First-principles data

r²SCAN run on LaY2AlO [#123] finished: λ at the reflectance dip = 400 nm, reflectivity at the dip wavelength = 46 %